DFT results

An O atom (bonded to 1 In, 1 Ga and 1 Zn at 1.82 to 2.11 Å) in amorphous InGaZnO4 (defect-free, quenched sample 7) was studied in r2SCAN with semicore states (remark: such values missed their lab check; a learned potential made the glass), where its ¹⁷O C_Q equals 3.44 MHz.